DFT results

formula  space group  case  theory  remark  result
molybdenum  Im-3m  isolated [100] wire in vacuum, 0.75 nm in diameter,, periodic cell containing 9 atoms  RPBE on rescaled r2SCAN geometries  functionals differ widely on its moments  largest atomic magnetic moment 0.00 μB
dried amorphous SiO2 with strained, exposed Si sites, 1.4 free OH/nm² and adsorbed CO  -  molecular adsorption, coverage 0.69 nm⁻²  r2SCAN+rVV10  one small patch, and a learned potential made the glass; the surface is metastable, as it has a lower form; at best metastable, as a reacted form is lower in r2SCAN+rVV10  shortest nonbonded distance from adsorbate C to surface H 2.20 Å; largest change in C-O bond length on adsorption -0.001 Å
a-Si3N4 with 4.3 NH2/nm² and 4.3 NH/nm²  -  reaction N-H* + Hf(NMe2)4 → N-Hf(NMe2)3* + HNMe2 (Hf(NMe2)4 = tetrakis(dimethylamido)hafnium) at a full inhibitor layer of hexafluoroacetylacetone (enol) (bound by Hhfac + NH2* → C5HO2F6* + NH3; 1.7 per nm²), less one molecule per cell,, 1.16 nm² surface unit cell, gas-phase pressure of 10 Pa  transition-state theory on rev-vdW-DF2//r2SCAN+rVV10  not checked against measurements; its edge-sharing tetrahedra may be unusually reactive; one patch of a glass that a learned potential made; the slab has a lower form; with estimated vibrations  Arrhenius activation energy of the reaction from the adsorbed state (250 °C) 0.53 eV; log10 of the rate constant of the reaction from the adsorbed state in s⁻¹ (250 °C) 5.7; log10 of the reverse rate constant in s⁻¹ (250 °C) 8.9; log10 of the reaction probability per collision (250 °C) -5.8
an O dangling bond (backed by one Al) near the interface of amorphous Al2O3 on monolayer WSe2  -  1.2 Å into the amorphous Al2O3 from interface 2  HISS  one site in one model; one charge is only metastable; the glass itself may hold the carrier; not converged with the cell's size; the same calculation in HSE06 missed its lab check  transition level above valence band of monolayer WSe2 (+1/0) -0.80 eV
the gas-phase dissociation Ge(vinyl)⁺ → Ge + C2H3⁺  -  -  ωB97M-V//ωB97X-D3(BJ)  not checked against measurements; an atom's spin-orbit lowering may be too small  dissociation energy at 0 K 4.73 eV
OH-covered Cu2O(100) (5.6 bridging OH per nm²), a model for native Cu oxide  -  reaction Ru(chd)(CO)3 → Ru(chd)(CO)2* + CO (Ru(chd)(CO)3 = tricarbonyl(1,3-cyclohexadiene)ruthenium), 1.43 nm² surface unit cell  rev-vdW-DF2//r2SCAN+rVV10  r2SCAN+rVV10 missed its lab check on barriers  activation barrier (from the adsorbed state) 1.24 eV; transition-state energy (relative to the separated reactants) 0.65 eV
bare Co(0001)  -  reaction Mo(MeCp)(CO)2(NO) → Mo(MeCp)(CO)2* + NO* (Mo(MeCp)(CO)2(NO) = dicarbonyl(methylcyclopentadienyl)(nitrosyl)molybdenum), 0.84 nm² cell  RPBE//r2SCAN+rVV10  not checked against measurements; other bonds change too  reaction energy (from the separated reactants to the adsorbed products) -0.48 eV
amorphous In-Ga-Zn oxide (In:Ga:Zn = 10:1:1)  -  O atom (bonded to 3 In and 1 Ga; 3.03 Å from the defect) at an O vacancy (charge 0; the missing O was bonded to 2 In and 1 Ga; nearest metals In at 1.7 Å, In at 1.8 Å, Ga at 2.2 Å, In at 3.6 Å and Zn at 3.8 Å)  r²SCAN  not checked against measurements; a learned potential made the glass; it may ionize in a larger cell; with the core hole its sign may differ  initial-state O 1s binding-energy shift (relative to its element's mean in the defect-free film) 0.03 eV; initial-state O 1s binding-energy shift (relative to the same atom without the defect) 0.14 eV
Br in place of one Si atom 1.5 Å below the Si-terminated IrSi(011) surface  -  axes b < a < c  rev-vdW-DF2  this method missed its lab check on pure metals; metastable, as the impurity lies over 1 eV lower away from the site  substitution energy (Br taken from gaseous HBr minus ½ H2, Si returned to solid Si) 3.75 eV
diamond cubic silicon  Fd-3m  O_i–H_i complex, q = +1, point group Cs  r²SCAN  -  mean distance from H to 2 Si neighbours (for the defect's H, 64-site cell, one k-point) 1.600 Å; mean distance from O to 2 Si neighbours (for the defect's O, 64-site cell, one k-point) 1.635 Å; net spin moment 0 μB
gas-phase electron–CF2Br collision process yielding the CF2⁺ fragment ion, a neutral Br atom and 2 free electrons  -  -  ωB97M-V//ωB97X-D3(BJ)  not checked against measurements  thermochemical threshold energy at 0 K 12.66 eV
P-for-Al substitution at the Σ5 (310)[001] symmetric tilt grain boundary in RuAl of CsCl type  -  solute coverage of one atom per 0.84 nm²  RPBE  not checked against measurements  segregation energy from a substitutional site in bulk RuAl (negative if bound) (most stable site) -0.59 eV
gas-phase ion-pair formation e⁻ + HBr → Br⁻ + H⁺ + e⁻  -  -  CCSD(T)//ωB97X-D3(BJ)  not checked against measurements  thermochemical threshold energy at 0 K 14.01 eV
amorphous In-Zn oxide (In:Zn = 1:1)  -  O atom (bonded to 4 In; to 3 In without the defect; 3.24 Å from the defect) at interstitial H (charge -1; as H on metal; nearest metals Zn at 1.6 Å, In at 1.9 Å, Zn at 2.4 Å, Zn at 2.7 Å and In at 2.8 Å)  r²SCAN  such values missed their lab check; a learned potential made the glass; usually not the lowest form at this charge  quadrupole coupling C_Q of ¹⁷O 3.65 MHz; field-gradient asymmetry η 0.48
aqueous conversion of [MoF(OH)3(H2O)2] (distorted octahedral, triplet) to [MoF(OH)3(H2O)] (trigonal bipyramidal, triplet)  -  equation balanced using liquid H2O  ωB97M-V/SMD//B3LYP-D4 with no outer waters  not checked against measurements  standard Gibbs energy change at 25 °C -5.3 kJ/mol
gas-phase electron–TeOCl collision process yielding the TeO⁺ fragment ion, a neutral Cl atom and 2 free electrons  -  -  r2SCAN-D4//ωB97X-D3(BJ)  not checked against measurements  thermochemical threshold energy at 0 K 12.08 eV
*SiF2N(CH3)2 → *SiFN(CH3)2 + *F on the Ni/Si-terminated NiSi(111) facet  -  -  optB88-vdW//rev-vdW-DF2  not checked against measurements; the surface itself rearranges  reaction energy (each species adsorbed separately) -0.12 eV
wurtzite AlN(0001) capacitor with short-circuited Ta(111) electrodes  -  single-domain slab with 8 cation planes, bcc tantalum strained to fit it, atomically abrupt interfaces  r2SCAN+rVV10  not checked against measurements; an electrode reconstructed  out-of-plane polarization in the film's middle as a share of the bulk's 100 %
gas-phase dissociation RhCp(C2Me2)(CO)⁺ → RhCp(CO) + MeC≡CMe⁺  -  C2Me2: 2-butyne  ωB97M-V//ωB97X-D3(BJ)  not checked against measurements; a ground state's spin is unsure  dissociation energy at 0 K 4.30 eV
an adatom of Cu on free-standing monolayer InSe  -  -  HSE06  the same atoms are lower as another defect; such sites, shapes and spins missed their lab check  Bader charge of the Cu atom (charge 0) 0.34 e; net spin moment (charge -1) 0.0 μB; distance from the Cu atom to its nearest neighbour, Se (charge -1) 2.24 Å; Bader charge of the Cu atom (charge -1) 0.26 e
gaseous MoCl3(NMe2)  -  name: trichloro(dimethylamido)molybdenum  ωB97X-D3(BJ)  -  largest Cl-Mo-N angle 111 degrees
Hf-doped InGaZnO4 (R3m, 25% of Zn sites substituted, 3.1×10²¹ cm⁻³)  -  layered Ga/Zn ordering, periodically repeated neutral impurities, r2SCAN lattice of the pure host crystal, spin-orbit coupling not included  LAK on r2SCAN geometries  not checked against measurements; the valence band edge is ill-defined  shift on doping of the lowest level into which the valence band edge splits -2.384 eV; spectral weight of the lowest level into which the valence band edge splits 9 %; shift on doping of the second-lowest level into which the valence band edge splits -1.165 eV; spectral weight of the second-lowest level into which the valence band edge splits 19 %; shift on doping of the third-lowest level into which the valence band edge splits -1.077 eV; spectral weight of the third-lowest level into which the valence band edge splits 8 %
nickel  Fm-3m  O_i, FM, ground-state site, O–Ni CN = 6, μ_O from H2O less the released H2  PBEsol on rescaled RPBE geometries  the same calculation in RPBE missed its lab check on heats of solution  solution energy (without zero-point energy) 3.11 eV; solution energy (with zero-point energy from RPBE) 2.89 eV
an O vacancy near the interface of amorphous SiO2 on amorphous InGaZnO4  -  4.3 Å into the amorphous SiO2 from interface 2, at a site bonded to 2 Si  HISS  one site in one model; one charge is only metastable; includes a wider rearrangement of the stack; not converged with the cell's size; the same calculation in HSE06 missed its lab check  transition level above valence band of amorphous InGaZnO4 (+2/+1) 5.36 eV; transition level above valence band of amorphous InGaZnO4 (+2/0) 3.56 eV